First-principles data

We ran DFT (r2SCAN) on LaScCu2 [P4/mmm, No. 123] and found that its minimum Sc–Cu interatomic distance is 2.76 angstrom and its minimum La–Cu interatomic distance is 3.22 angstrom.

We ran DFT (r2SCAN) on Pb2LaF11 [Ibam, No. 72] and found that its minimum Pb–F interatomic distance is 2.09 angstrom and its minimum La–F interatomic distance is 2.42 angstrom.